Computed values

Compound & Symmetry & System & Theory & Remark & Result \\
\hline
TaSi2 on Ge(001) & - & - & r²SCAN & - & interfacial energy per unit area (γ_int) 1.58 J/m2 \\
WS₂ monolayer supported on NbSe₂ & - & - & r2SCAN+rVV10 & - & ideal work of separation (unrelaxed) 0.305 J/m2; height of the monolayer above the substrate surface 3.37 Å; contact work function 5.79 eV; vacuum level (VL) shift due to the added sheet -0.223 eV \\
LiF(100) (Fm3̄m)/AgAlSe₂(101) (I4̄2d) & - & - & r2SCAN+rVV10 & - & W_sep 0.404 J/m2; minimum atom–atom distance between film and substrate 1.78 Å; interfacial dipole energy -2.35 eV \\
YAlO₃(110) (Pnma)/Ga₂O₃(0001) (R3̄c) & - & - & r2SCAN+rVV10 & - & W_sep 2.02 J/m2; minimum atom–atom distance between film and substrate 1.87 Å; interfacial dipole energy -1.77 eV \\
TmMg(100) (Pm3̄m)/SrO(100) (Fm3̄m), fit 2 & - & - & r2SCAN+rVV10 with HSE06 band edges & this method failed a lab check: a barrier's change between two metals on one substrate; 4f levels left out & n-SBH 0.327 eV; p-SBH 4.45 eV \\
TaWCo₆ intermetallic & P6̄m2 & - & PBEsol & - & density 13.16 g/cc; signed distance to the hull of all other phases (positive above) 0 meV per atom; total DOS at the Fermi energy 0.96 per eV per atom \\
Pnma SrHfO3(010) on P4/nmm AgLaOS(102), fit 3 & - & - & r2SCAN+rVV10 with HSE06 band edges & - & Ev(SrHfO₃) - Ev(AgLaOS) -1.43 eV; Ec(SrHfO₃) - Ec(AgLaOS) 1.92 eV \\
Ti₂AlC(0001) (P6₃/mmc)/B₄C(010) (Cm) & - & - & r2SCAN+rVV10 & - & minimum atom–atom distance between film and substrate 2.01 Å \\
Cd₄OS₃ & I4̄2m & - & HSE06 with spin-orbit coupling where it matters, over all directions & - & CBM effective mass 0.17 mₑ \\
Fm-3m Al(111) on Pnma CuSbS2(001) & - & - & r2SCAN+rVV10 & - & minimum atom–atom distance between film and substrate 2.36 Å; interfacial dipole energy -0.458 eV \\
calcium bismuth antimonide Ca₄BiSb₃ & P3m1 & - & r²SCAN & - & bulk modulus 38 GPa \\
YOF(0001) (R3̄m)/Ca₄P₂O(001) (I4/mmm) & - & - & r2SCAN+rVV10 & - & W_sep 0.512 J/m2; minimum atom–atom distance between film and substrate 2.29 Å; interfacial dipole energy -0.345 eV \\
Cmcm DyCl3(001) on C2/c Li3TaO4(001) & - & - & r2SCAN+rVV10 with HSE06 band edges & 4f levels left out & Ev(DyCl₃) - Ev(Li₃TaO₄) -1.23 eV; Ec(DyCl₃) - Ec(Li₃TaO₄) -2.60 eV \\
In/SiGe(001) Schottky contact & - & - & r²SCAN & - & interfacial energy per unit area (γ_int) 0.500 J/m2 \\
CoF₂(100) (P4₂/mnm) covered by KCl(100) (Fm3̄m), fit 2 & - & - & r2SCAN+rVV10 with HSE06 band edges & - & Ev(KCl) - Ev(CoF₂) -0.506 eV; Ec(KCl) - Ec(CoF₂) 1.12 eV \\
P6/mmm LaZn5(11-21) on Pmc21 AlGaN2(010) [wurtzite (10-10)] & - & - & r2SCAN+rVV10 & this method failed a lab check: work of separation & W_sep 2.21 J/m2 \\
ZnO(101̄0) (P6₃mc)/TeO₃(011̄2) (R3̄c) & - & - & r2SCAN+rVV10 & - & W_sep 1.82 J/m2; minimum atom–atom distance between film and substrate 1.89 Å; interfacial dipole energy -2.33 eV \\
potassium molybdenum oxide K₃Mo₄O₁₂ & Im3̄m & - & r²SCAN & - & density 4.91 g/cc; signed distance to the hull of all other phases (positive above) 26 meV per atom; cohesive energy 5.31 eV per atom; total DOS at the Fermi energy 0.19 per eV per atom \\
Pm-3m YB6(110) on Pm-3m KMgF3(110), fit 2 & - & - & r2SCAN+rVV10 with HSE06 band edges & this method failed a lab check: a barrier's change between two metals on one substrate & n-SBH 2.63 eV; p-SBH 7.16 eV \\
Zr₃GeO₈(101) (I4̄2m)/Ag₂SiS₃(001) (P2₁/c) & - & - & r2SCAN+rVV10 & - & W_sep 0.992 J/m2; minimum atom–atom distance between film and substrate 2.19 Å; interfacial dipole energy -0.978 eV \\
amorphous La0.6Si0.4O1.46N0.16 on 4H-SiC & - & - & r2SCAN with hybrid band edges & a learned potential made the glass; this method failed a lab check: barrier for electrons & Ec(La₀.₆Si₀.₄O₁.₄₆N₀.₁₆) - Ec(4H-SiC) 1.30 eV \\
β-MgPd₃ (1 0 0) & - & - & r²SCAN & - & surface energy per unit area 1.6 J/m2 \\
a-Ca₂Ta₂O₇–4H-SiC interface & - & - & r2SCAN with hybrid band edges & a learned potential made the glass & Ev(4H-SiC) - Ev(Ca₂Ta₂O₇) 2.94 eV \\
CoNi intermetallic & Pmma & partner: MgO(001) & PBEsol & - & work of adhesion to the (001) surface of MgO using the PBEsol functional 1.78 J/m2; wetting ratio with the (001) surface of MgO calculated using the PBEsol functional 0.30 \\
ThSiO₄(100) (I4₁/amd) covered by Ar(111) (Fm3̄m) & - & - & r2SCAN+rVV10 with HSE06 band edges & - & Ev(Ar) - Ev(ThSiO₄) -3.18 eV; Ec(Ar) - Ec(ThSiO₄) 0.425 eV \\
PbTe(100) (Fm3̄m) covered by SrSe(100) (Fm3̄m), fit 2 & - & - & r2SCAN+rVV10 with HSE06 band edges & - & Ev(SrSe) - Ev(PbTe) -0.889 eV; Ec(SrSe) - Ec(PbTe) 1.67 eV \\
vanadium chromium boride V₃CrB₂ & Amm2 & - & r²SCAN & - & G 168 GPa; Young's modulus E 402 GPa \\
Bi₃Se₄(0001) (R3̄m)/BaF₂(111) (Fm3̄m), fit 2 & - & - & r2SCAN+rVV10 & - & minimum atom–atom distance between film and substrate 3.06 Å; interfacial dipole energy -0.0176 eV \\
Ti(0001) (P6₃/mmc)/BN(111)B (F4̄3m), fit 2 & - & - & r2SCAN+rVV10 & - & minimum atom–atom distance between film and substrate 2.06 Å; interfacial dipole energy -0.902 eV \\
P63/mmc Ti2AlN(0001) on P42/mnm ZnSb2O6(101) & - & - & r2SCAN+rVV10 & this method failed a lab check: work of separation & W_sep 5.12 J/m2 \\
Li₂S(110) (Fm3̄m) covered by InP(110) (F4̄3m) & - & - & r2SCAN+rVV10 with HSE06 band edges & - & Ev(InP) - Ev(Li₂S) 1.65 eV; Ec(InP) - Ec(Li₂S) -1.29 eV \\
KLaO₂(0001) (R3̄m)/HfO₂(111) (Fm3̄m) & - & - & r2SCAN+rVV10 & - & W_sep 0.273 J/m2; minimum atom–atom distance between film and substrate 3.13 Å; interfacial dipole energy -1.28 eV \\